Calculated properties

CuMnO2 (P-1), +2% uniaxial strain along [100], other dimensions held by PBEsol+DMFT -> largest paramagnetic-state d-shell local moment at long times 3.926 Bohr magnetons, maximum equal-time d-shell moment 3.999 Bohr magnetons
RuIrCo (Pmm2) by PBEsol+DMFT -> largest paramagnetic-state d-shell local moment at long times 0.524 Bohr magnetons, maximum equal-time d-shell moment 1.595 Bohr magnetons, mass enhancement m*/m 1.489
Ag5CoAl4 (P4/mmm), on the lattice of Ir5CoAl4 by PBEsol+DMFT -> largest paramagnetic-state d-shell local moment at long times 0.724 Bohr magnetons, maximum equal-time d-shell moment 1.478 Bohr magnetons, mass enhancement m*/m 1.906
PdPtFeTe6 (P312) by PBEsol+DMFT -> largest paramagnetic-state d-shell local moment at long times 0.578 Bohr magnetons, maximum equal-time d-shell moment 1.686 Bohr magnetons, mass enhancement m*/m 1.311
Re₄Fe₂PtPd₃ (P4mm), same cell size and shape as Re₄Fe₂PtNi₃ by PBEsol+DMFT -> largest paramagnetic-state d-shell local moment at long times 1.103 Bohr magnetons, maximum equal-time d-shell moment 1.976 Bohr magnetons, mass enhancement m*/m 1.992
NbSnS2Se2 (P-3m1), -0.5% biaxial strain in the (0001) plane by PBEsol+DMFT -> largest paramagnetic-state d-shell local moment at long times 0.194 Bohr magnetons, maximum equal-time d-shell moment 1.711 Bohr magnetons, mass enhancement m*/m 1.149
Mn4HgS4Te (Cm), on the lattice of Cd4HgS4Te by PBEsol+DMFT -> largest paramagnetic-state d-shell local moment at long times 4.837 Bohr magnetons, maximum equal-time d-shell moment 4.853 Bohr magnetons
Ba₂MnO₃ (P3̄m1), at 8 GPa by PBEsol+DMFT -> largest paramagnetic-state d-shell local moment at long times 4.866 Bohr magnetons, maximum equal-time d-shell moment 4.880 Bohr magnetons